According to r2SCAN, an O atom (bonded to 1 In and 2 Ga; 3.08 Å from the defect) at interstitial H (charge +1; as a hydroxyl; nearest metals In at 2.6 Å, In at 2.6 Å, In at 2.7 Å, Ga at 2.8 Å and Ga at 2.8 Å) in amorphous InGaZnO4 of low density (5.53 g/cm³) (remark: such values missed their lab check; a learned potential made the glass; includes a lasting rearrangement of the glass) has a quadrupole coupling C_Q of ¹⁷O of 5.59 MHz and a field-gradient asymmetry η of 0.09.